Within PBEsol, S diffusion along the Σ5(310)[001] symmetric tilt GB in bcc Mo (remark: the same calculation in r2SCAN missed its lab check) is found to have an E$_{segr}$ vs the solute in its ground-state site in bulk Mo (<0 = bound) of -2.04 eV.